DFT results

1. CCHCHCH(C)O* on Ru(10-11): r2SCAN+rVV10//rev-vdW-DF2 (remark: the same calculation in rev-vdW-DF2 missed its lab check) formation energy taking CH4(g), H2O(g) and H2(g) as reference states 5.15 eV